Computed values

| crystal | symmetry | theory | volume per atom [Å3/atom] |
|---|---|---|---|
| In3GaP2Sb2 | Amm2 | HSE06 | 28.6 |
| monoclinic CdMg4O6Zn | Pm | HSE06 | 10.1 |